Computed values

Within LDA, polar orthorhombic (Pca21) Hf0.5Zr0.5O2 with La on 6.25% of the cation sites and F on 3.12% of the anion sites (stress-free, one quasi-random Hf15Zr15La2O62F2 cell, uniform polarization reversal through the tetragonal structure) (remark: the same calculation in r2SCAN+rVV10 missed its lab check; real films switch at far lower fields) is found to have an E$_c$,int from the path's maximum slope, forward direction of 11.3 MV/cm and an intrinsic coercive field from max. dE/dP along the path, backward switching of 10.0 MV/cm.
Within transition-state theory on rev-vdW-DF2//r²SCAN+rVV10 (no better than guessing on published processes), the initial uptake of Mo(CO)6 after the inhibitor 1,3-dimethylimidazol-2-ylidene (100 Pa; a full layer wherever it stays) on bare Mo(110) versus amorphous Si3N4 with 4.3 NH2 and 4.3 NH per nm² (precursor at 10 Pa) (remark: this method missed its lab check on sticking probabilities; first steps on ideal surfaces, not a film's selectivity; one patch of a glass that a learned potential made; the slab has a lower form; this approach missed its lab check on selectivity; uptake on Mo(110) may be too high) is found to have a base-10 logarithm of the uptake rate on Mo(110) relative to Si$_3$N$_4$ at 150 °C of -7.5, a base-10 logarithm of the uptake rate on Mo(110) relative to Si$_3$N$_4$ at 250 °C of -6.7 and a base-10 logarithm of the uptake rate on Mo(110) relative to Si$_3$N$_4$ at 350 °C of -6.2.
the tetragonal (P42/nmc) phase of HfO$_2$ with cation-site Gd on 3.12% of cation sites and anion-site F on 1.56% of anion sites (0 GPa, Hf$_{31}$GdO$_{63}$F quasirandom supercell, single configuration) was studied in PBEsol (remark: the same calculation in r2SCAN+rVV10 missed its lab check), where its relative energy with respect to the ferroelectric Pca2_1 phase equals 72.1 meV per formula unit.
Within r²SCAN-D4//ωB97X-D3(BJ), the gas-phase dissociative ionization e⁻ + Si(GeH3)(OMe)3 → Si(GeH3)(OMe)2 + OCH3⁺ (rearranged) + 2 e⁻ (remark: not checked against measurements) is found to have a thermodynamic threshold energy at 0 K of 12.15 eV.